First-principles data

Formula & Space group & Case & Theory & Remark & Result \\
\hline
4H-silicon carbide & #186 & complex of a C-on-Si antisite and Mg incorporated on the Si sublattice (C_Si–Mg_Si), 4H polytype, charge 0, C1 but nearly Cs symmetry & PBEsol at r²SCAN's lattice & the ground state's spin is unsure & d_min(C–C) at the defect 1.429 Å \\
α-cristobalite SiO₂(101) surface with 4.9 single silanol groups per nm² & - & C atom (in C8H11O2Si; bonded to 2 C and Si) of the adsorbed product of the step O-H* + SiPh(OMe)3 → O-SiPh(OMe)2* + MeOH, coverage 0.61 per nm² & r²SCAN+rVV10 & the product may have lower forms & r(C-C) 1.40 Å; C–Si bond length 1.84 Å; z − z(top heavy atom of the adsorbate-free surface) 2.3 Å \\
CoSi₂(111) (bare, Si-Co-Si termination) & - & C atom (bonded to 2 C and N) of intact adsorbed aniline, coverage 0.91 per nm² & r²SCAN+rVV10 & - & r(C-C) 1.39 Å; C–N bond length 1.45 Å; z − z(top heavy atom of the adsorbate-free surface) 2.6 Å \\
gaseous trimethoxy(phenyl)silane (SiPh(OMe)3) & - & C atom (bonded to 2 C and Si), isolated molecule & r²SCAN+rVV10 & - & r(C-C) 1.40 Å; C–Si bond length 1.85 Å \\
bare Ru(0001) & - & C atom (bonded to 2 C and S, and to Ru of the surface) of intact adsorbed PhSH, coverage 0.99 per nm² & r²SCAN+rVV10 & at best metastable, as a reacted form is lower & r(C-C) 1.44 Å; C–S bond length 1.79 Å; adsorbate–substrate bond distance d(C–Ru) 2.12 Å; z − z(top heavy atom of the adsorbate-free surface) 2.1 Å \\
β-Si3N4(0001) with 6.0 NH2 and 6.0 NH per nm² & - & C atom (in C8H11O2Si; bonded to 2 C and Si) of the adsorbed product of the step N-H* + SiPh(OMe)3 → N-SiPh(OMe)2* + MeOH, coverage 0.67 per nm² & r²SCAN+rVV10 & the product may have lower forms & r(C-C) 1.40 Å; C–Si bond length 1.86 Å; z − z(top heavy atom of the adsorbate-free surface) 2.5 Å \\
monoclinic hafnium oxide & #14 & complex of C incorporated on the O sublattice and C incorporated on the O sublattice (C_O–C_O), charge -1, at a 4-fold site of O and a 3-fold site of O, C1 symmetry & PBEsol at r²SCAN's lattice & - & C–C bond length at the defect 1.466 Å \\
monoclinic ZrO2 & P21/c & C on O's site next to C on O's site, charge +2, at a 3-fold site of O, C1 symmetry & PBEsol at r²SCAN's lattice & the structure may be metastable in r2SCAN & C–C bond length at the defect 1.260 Å \\
ordered Hf₀.₅Zr₀.₅O₂ & #7 & complex of C incorporated on the O sublattice and C incorporated on the O sublattice (C_O–C_O), polar orthorhombic phase, Hf and Zr in alternate (001) planes, charge 0, at a 4-fold site of O, C1 symmetry & RPBE at r²SCAN's lattice & - & C–C bond length at the defect 1.372 Å \\
bare Mo(110) surface & - & C atom (in C12H11Mo; bonded to 2 C, and to 3 Mo of the surface) of reacted Mo(C6H6)2 (split into C12H11Mo (on Mo) and H (on Mo)), coverage 0.89 per nm² & r²SCAN+rVV10 & other products may be lower & r(C-C) 1.47 Å; length of the shortest bond from carbon to surface molybdenum 2.08 Å; distance from C to the farthest surface Mo atom bonded to it 2.52 Å; z − z(top heavy atom of the adsorbate-free surface) 1.7 Å \\
β-gallium oxide & #12 & complex of C incorporated on the O sublattice and C incorporated on the O sublattice (C_O–C_O), charge -2, at a 3-fold site of O, Ci but nearly C2h symmetry & RPBE at r²SCAN's lattice & - & C–C bond length at the defect 1.568 Å \\
Si(100)-(2×1), with one OH and one H on each dimer, and every OH on the same side of the row & - & C atom (in a molecule with no bond to the surface; bonded to 2 C and N) of intact adsorbed aniline, coverage 0.85 per nm² & r²SCAN+rVV10 & - & r(C-C) 1.39 Å; C–N bond length 1.41 Å; z − z(top heavy atom of the adsorbate-free surface) 2.2 Å \\
bare Al(111) surface & - & C atom (bonded to 2 C and N) of intact adsorbed aniline, coverage 0.91 per nm² & r²SCAN+rVV10 & - & r(C-C) 1.39 Å; C–N bond length 1.43 Å; z − z(top heavy atom of the adsorbate-free surface) 3.0 Å \\